Calculated properties

formula & symmetry & case & method & result \\
\hline
Ni3Ge3V2O12 & C2/m & - & r²SCAN+U & net magnetic moment μ 0.00 μ_B/atom \\
Pr2Ti2O5S2 & I4/mmm & - & r2SCAN meta-GGA & volume 15.9 Å³ per atom \\
ZrO2 & R-3 & (11-20)-oriented surface & r2SCAN meta-GGA & ionization potential (IP) 6.51 eV \\
In3GaN4 & Pmn21 & - & QSGW & minimum direct band gap (QSGW) 1.76 eV \\